Calculated properties

We ran r2SCAN's bands with HSE06's correction to the gap (without spin-orbit coupling) on PbSn2GeTe4 [Cm] (temperature: 600, doping: 19) and found that its calculated bandgap used in the calculation (negative if the bands overlap) is 0.64 eV.